crystal  space group  system  functional  remark  result
tungsten molybdenum sulfide (WMoS4)  #160  [11-20] axis strained by +3%, remaining dimensions unchanged  GFN1-xTB (tight binding)  doubtful: it relaxed to a cell whose proportions differ from the given one's by over 8%  reciprocal of the direction-averaged inverse hole effective mass 0.641 m₀; strain energy E_s 7.924 meV per atom; longitudinal stress in uniaxial tension (+) or compression (−) 4.782 GPa
cadmium mercury zinc selenide (Cd2Hg2ZnSe5)  #44  keeping the Cd2Hg2ZnS5 lattice  r2SCAN0  -  theoretical band gap 2.06 eV
CuAu-ordered AlGaN2  -  -  HSE06@PBE  -  theoretical band gap 4.41 eV
GeSc2Se2Te2  #119  -  r²SCAN  -  volume 26.2 Å³/atom